## alpha-Al2O3 in R-3c, Ge_Al-La_Al associate, charge-state-specific ground-state geometry
HSE06 hybrid DFT results
remark: not checked against measurements
lowest eigenvalue of the elastic dipole tensor in charge state -1, with the Fermi level at the VBM (positive for lattice expansion): 22.9 eV
intermediate principal value of the elastic dipole tensor (positive = expansive) for charge state -1, Fermi level at the VBM: 57.5 eV
P_max(q = -1, E_F = E_VBM), largest eigenvalue of the elastic dipole tensor (positive = expansion): 61.5 eV

## clean rutile SnO2(110) slab, ordered monolayer of the sulfonic acid C18H38O3S (R-SO3H → RSO3* + H*, R = octadecyl, H* on a surface anion), 1-molecule cell, 2.33 molecules/nm²
optB88-vdW on rev-vdW-DF2 geometries results
remark: this kind of calculation missed its lab check; sensitive to the slab's thickness; such changes were mostly too negative
work function change upon coating (vacuum level shift, no band bending): -1.19 eV

## (101)-twinned MnP-type NiSi with Ni replaced by Mn at the twin boundary, 1.98 solute atoms/nm²
r²SCAN + Landauer transport results
remark: this method missed its lab check on pure metals' clean boundaries; a lower structure may exist; the solute hardly binds there; the solute's site lies off the boundary plane; the functionals differ widely on the added resistance; what a magnetic solute adds depends strongly on the functional; may not be converged
RA of the spin-up channel alone: 2.64 fΩ m²
spin-down specific resistance: 4.10 fΩ m²

## Al diffusion along the Ir(111)/Ti-terminated TiN(111) coincidence interface, surface cell ratio 16:13, misorientation 13.9°, ε1 = 0.8% and ε2 = 0.8% in TiN
GGA-PBEsol results
remark: the same calculation in r2SCAN missed its lab check; an idealized interface
energy of substitutional Al relative to the lowest-energy Al configuration there: 0.00 eV

## amorphous HfO2 with 6.7 OH per nm², C atom (bonded to 3 H and C; one of 3 alike) of intact adsorbed tBuOH, coverage 0.84 per nm²
r²SCAN ΔSCF on r²SCAN+rVV10 geometries results
remark: not checked against measurements; one small patch, and a learned potential made the glass
core-level C 1s binding-energy shift (relative to C bonded to 3 H and C in gaseous tBuOH): -0.72 eV
initial-state part of the C 1s shift (relative to C bonded to 3 H and C in gaseous tBuOH): 0.53 eV
final-state (screening) part of the C 1s shift (relative to C bonded to 3 H and C in gaseous tBuOH): -1.25 eV

## bare Ge(100), with buckled dimers (p(2×2)), surface Ge atom (bonded to 3 Ge, and to N of the adsorbate; 0.5 Å below the adsorbate-free surface's top heavy atom; one of 2 alike) beside intact adsorbed Sn(NMe2)4, coverage 0.78 per nm²
r²SCAN on r²SCAN+rVV10 geometries results
remark: at best metastable, as a reacted form is lower
Bader atomic charge q(Ge) in the electronic ground state: 0.32 e
Bader charge on Ge in the core-hole state, including the charge of the hole: 0.11 e
spread of initial-state Ge 3d5/2 binding-energy shifts over like sites (maximum minus minimum): 0.11 eV

## Cl-covered Ru(10-10) (1.1 Cl atoms per nm² on the terrace), etch step *RuO + *Cl → RuOCl(g) (the Ru is an adatom, and takes Cl from the terrace), 0.92 nm² slab cell
RPBE//r²SCAN+rVV10 results
remark: not checked against measurements; its electronic state is in doubt; r2SCAN+rVV10's magnetism here may be an artefact
reaction energy excluding product desorption: 0.06 eV
reaction energy with the product kept adsorbed in its lowest-energy geometry found: -0.32 eV

## rock-salt MgO, point defect B_Mg, spin state with total moment 0 μB for defect charge +1 and 1 μB for defect charge 0
r2SCAN meta-GGA results
remark: such values missed their lab check
lattice relaxation energy in charge state +1, starting from the relaxed structure of charge state 0: 1.93 eV
S_HR in charge state +1, from the geometry of charge state 0: 24
ħω_eff, charge state q = +1, along the +1/0 configuration coordinate: 78 meV
ħω_eff, charge state q = 0, along the +1/0 configuration coordinate: 76 meV
emission FWHM at 0 K for hole capture in charge state 0: 0.88 eV

## a-SiO2 with 2.1 OSiMe3/nm² and 2.1 OH/nm², surface C atom (bonded to 3 H, and to O of the adsorbate; 0.1 Å above the adsorbate-free surface's top heavy atom) beside reacted atomic O (turned into CH3O (with CH3 from the slab, on Si)), θ = 0.69 nm⁻²
HSE06 ΔSCF on r²SCAN+rVV10 geometries results
remark: its lab check passed, but had no case like this; one small patch, and a learned potential made the glass; the surface is metastable, as it has a lower form; other products may be lower
BE(C 1s) relative to E_vac of the surface prior to adsorption (single-line experimental calibration): 291.28 eV

## hydrogen-terminated silicon (111) with one Si-H bond per top-layer atom, etch step (*Si)GeH2(OH) + H(g) → *Si• + GeH3(OH)(g) (H• breaking the last Ge-Si back bond, from the Ge side), A_cell = 1.15 nm²
rev-vdW-DF2//r²SCAN+rVV10 results
remark: r2SCAN+rVV10 missed its lab check on barriers; a lower path may exist; for an etchant aimed at that atom, though a free one may go elsewhere; semilocal DFT tends to lower or remove radicals' barriers
energy barrier from the adsorbed reactants to the transition state: -0.01 eV
E(TS) − E(separated reactants): -0.09 eV
reverse barrier height measured from the adsorbed product state: 1.05 eV
overall barrier height (greatest energy of any state above any preceding one, desorption steps included): 0.28 eV

## amorphous In-Ga oxide (In:Ga = 1:5), Ga atom (bonded to 5 O; 3.12 Å from the defect) at interstitial H (charge -1; as H on metal; nearest metals Ga at 1.6 Å, Ga at 1.7 Å, Ga at 2.7 Å, Ga at 3.1 Å and Ga at 3.1 Å)
HSE06 on r²SCAN geometries results
remark: such values missed their lab check; a learned potential made the glass; usually not the lowest form at this charge
quadrupole interaction constant C_Q of the ⁷¹Ga nucleus: -14.8 MHz

## hydroxylated hexagonal La2O3(0001), with 10.0 OH per nm², surface O atom (bonded to 3 La, and to Si of the adsorbate; 0.2 Å below the adsorbate-free surface's top heavy atom) beside the adsorbed product of the step O-H* + Si2Cl6 → O-Si(SiCl3)Cl2* + HCl (SiCl3 = trichlorosilyl), coverage 0.83 per nm²
r²SCAN ΔSCF on r²SCAN+rVV10 geometries results
remark: its lab check passed, but had no case like this; one of several forms of this termination; the surface is metastable, as it has a lower form; the substrate's O line converged slowly; the product may have lower forms; a little less sure, as it converged slowly
O 1s core-level shift with respect to the substrate line: 1.89 eV
relaxation contribution to the O 1s chemical shift with respect to the substrate peak: 0.84 eV

## amorphous indium gallium oxide with an atomic In:Ga ratio of 2:1, In atom (bonded to 5 O; to 6 O without the defect; 2.65 Å from the defect) at an O vacancy (charge +2; the missing O was bonded to 4 In; nearest metals In at 2.2 Å, In at 2.4 Å, In at 2.6 Å, In at 2.7 Å and In at 3.5 Å)
r2SCAN meta-GGA results
remark: such values missed their lab check, which had only other elements; a learned potential made the glass
¹¹⁵In nuclear quadrupole coupling constant (C_Q): -211 MHz
EFG asymmetry parameter η: 0.72

## a-InGaZnO4 (6.9 OH/nm²), band of the twist of SiH2 bonded to two O (mixed with the torsion of OH bonded to Si; one mode per cell) at the reacting site after the step O-SiH2(NEt2)* + H2O → O-SiH2(OH)* + HNEt2 (earlier: SiH2(NEt2)2 binds at O-H and loses NEt2 as HNEt2), 1.2 nm² per periodic cell
rev-vdW-DF2 results
remark: such values missed their lab check in r2SCAN+rVV10; one small patch, and a learned potential made the glass; the product may have lower forms
harmonic frequency: 725 cm-1

## monoclinic Ga2O3, Fe_Ga-Ge_Ga associate, charge 0, spin 2, on the Ga site with 4 O at a mean 1.84 Å and the Ga site with 6 O at a mean 2.00 Å, about C1 symmetry, nucleus: O with 3 Ga at 1.85 to 2.06 Å and 1 Fe at 2.09 Å, 2.09 Å from the atom with the most spin, mean of 2 alike
HSE06 hybrid DFT results
remark: the sign means little, as η is near 1
¹⁷O NQCC: 3.27 MHz
EFG asymmetry parameter η: 1

## the gas-phase dissociation GaMe3(thf) → GaMe2(thf) + CH3, thf: tetrahydrofuran
PBE0-D3(BJ)//ωB97X-D3(BJ) results
remark: not checked against measurements
bond strength (BDE, 0 K): 3.27 eV

## hydroxylated monoclinic ZrO2(001), with 7.5 bridging OH per nm², reaction O-H* + SiH3(NiPr2) → O-SiH3* + HNiPr2 (first ligand exchange), 1.07 nm² cell
r²SCAN+rVV10 results
remark: other bonds change too
zero-point correction to the adsorption energy of the unreacted molecule: 0.04 eV
ZPE contribution to ΔE_rxn (separated products relative to separated reactants): 0.06 eV

## amorphous indium gallium zinc oxide with an atomic ratio of In:Ga:Zn = 1:1:4, Zn atom (bonded to 4 O; 3.55 Å from the defect) at an O vacancy with one H 3.6 Å away (charge -1; as H on metal; the missing O was bonded to 2 In and 2 Zn; the metals nearest to the vacant site are In at 1.8 Å, In at 2.1 Å, Zn at 2.3 Å, Zn at 2.4 Å and In at 3.5 Å)
r2SCAN meta-GGA results
remark: such values missed their lab check; a learned potential made the glass; it may ionize in a larger cell; metals trap two of the electrons, and in HSE06 such forms are almost never as stable as charge +1
C_Q (e²qQ/h) of ⁶⁷Zn: 12.3 MHz
EFG asymmetry parameter η: 0.78

## the reaction Al(CH3)2Cl* → Al(CH3)Cl* + CH3* on Al/Sc-terminated Al3Sc(111) precovered with 16.4 Al per nm², 1.16 nm² cell
optB88-vdW//rev-vdW-DF2 results
remark: the same calculation in rev-vdW-DF2 missed its lab check on clean surfaces' barriers; the saddle has no imaginary mode on a rigid slab; the surface itself rearranges
saddle-point energy with respect to the gaseous reactant: -1.30 eV

## outward diffusion of B at the Al-terminated θ-CuAl2(001) surface, 1.4 B atoms/nm², from its most stable site up to 2.15 Å deep to that on the surface
RPBE on rescaled rev-vdW-DF2 geometries results
remark: not checked against measurements; the highest saddle may be that of a move along the surface; not the effective barrier, as the route passes a lower minimum that would trap the atom
energy of the saddle point relative to the starting site, without zero-point energy: 0.51 eV

## reaction AlH(CH3)* → Al(CH3)* + H* on Al-terminated D023-ZrAl3(110)
r²SCAN+rVV10//rev-vdW-DF2 results
remark: the same calculation in rev-vdW-DF2 missed its lab check
activation energy from the adsorbed reactant: 0.29 eV

## reaction Rh(CH2CHCHCH2)(Cp)* → Rh(CH2CHCCH2)(Cp)* + H* on Rh(111) precovered with 5.7 NH per nm², slab cell with a surface area of 1.57 nm²
harmonic transition-state theory on r²SCAN+rVV10//rev-vdW-DF2 results
remark: the same calculation in rev-vdW-DF2 missed its lab check on clean surfaces' barriers; the slab's lower magnetic state isn't used; may be too fast, as any rise to the separated fragments isn't counted
log10 of the reactive sticking probability at 300 °C, assuming no blocking by the layer: -2.3

## t-Hf0.25Zr0.75O2:Mg (P42/nmc) with 3.12% Mg on the cation sublattice and 1.56% charge-compensating V_O on the O sublattice, relaxed lattice parameters and positions (zero stress), one Zr24Hf7MgO63 SQS, no configurational averaging
DFT-LDA results
remark: the same calculation in r2SCAN+rVV10 missed its lab check
relative energy (polar Pca2_1 phase = 0): 9.7 meV per formula unit

## H migration (outward) at Al3Ti(110) (Al termination), the weakest-bound atom of a 10.0 H atoms/nm² adlayer (7 per cell), others kept on the surface, from its most stable site 2.15–5 Å deep to its most stable site within 2.15 Å below the surface, tunnelling neglected
rev-vdW-DF2 + harmonic transition-state theory results
remark: not checked against measurements
log₁₀ rate constant (s⁻¹) at 200 °C: 2.8
log₁₀ rate constant (s⁻¹) at 300 °C: 4.6
log₁₀ rate constant (s⁻¹) at 400 °C: 5.9